Crystal	Space group	System	Method	Remark	κ_lat perpendicular to c at 300 K [W m-1 K-1]	c-axis lattice thermal conductivity κ_L at 300 K [W m-1 K-1]
4H-SiC	P6₃mc, No. 186	interstitial manganese atom (Mnᵢ), 4H polytype, +1 charge state, defect concentration 1×10²⁰ cm⁻³, free-carrier scattering neglected	r2SCAN + T-matrix and Boltzmann transport	this method missed its lab check on dopants that give free carriers; the defect's scattering is probably a little low	229	197